Within WC, Fe2GaO4 (Imma) (+0.5% biaxial strain in the (100) plane) is found to have a magnetic moment of 0.07 μB/atom. In the lab, unstrained Fe2GaO4 (spinel, Fd-3m) shows a saturation moment per atom of 0.667 μB (slowly cooled). A free-standing 2D crystal of lanthanum tritelluride (on the lattice of ThTe3) was studied in DFT-PBEsol, where its lowest optical phonon at the zone centre (negative if imaginary) equals -26.35 cm⁻¹.